First-principles data

crystal  symmetry  case  theory  result
C5Si7  P3m1  pressure: 4.5 GPa  GFN1-xTB (tight binding)  density of states N(E) averaged over approximately EF ± 0.4 eV 0.162 states/eV per atom
Ag9CuIn2Sn4  Cm  +2% uniaxial strain parallel to [100]  PBEsol  density of states N(E) averaged over approximately EF ± 0.4 eV 0.290 states/eV per atom; E(ε) − E(0) 1.275 meV per atom; tension-positive uniaxial stress 0.992 GPa
RhPtO4  Pmmm  +2.4% biaxial (001) strain at constant perpendicular cell length  optB88-vdW  density of states N(E) averaged over approximately EF ± 0.4 eV 0.641 states/eV per atom
CoNi2RhAl4  P4/mmm  -  PBEsol  density of states N(E) averaged over approximately EF ± 0.4 eV 0.529 states/eV per atom; DOS spin polarization near EF -1.91 %; highest spin moment of any atom 0.427 μB; total energy with respect to the Pmmm-ordered phase 3.719 meV per atom
TaSiCSn  P3m1  pressure: 5 GPa  PBEsol  density of states N(E) averaged over approximately EF ± 0.4 eV 0.689 states/eV per atom
ZrPt3Se8  P2/m  pressure: 6 GPa  PBE+D3(BJ)  density of states N(E) averaged over approximately EF ± 0.4 eV 0.298 states/eV per atom
PbSi6C5Ge2  R3m  -  LDA  density of states N(E) averaged over approximately EF ± 0.4 eV 0.144 states/eV per atom
MnFe2Pt4Ni5  Pmm2  +3% [100] uniaxial strain, lateral dimensions fixed  PBEsol  density of states N(E) averaged over approximately EF ± 0.4 eV 0.874 states/eV per atom; DOS spin polarization near EF -33.57 %; highest spin moment of any atom 3.526 μB; E(ε) − E(0) 10.43 meV per atom; tension-positive uniaxial stress 8.788 GPa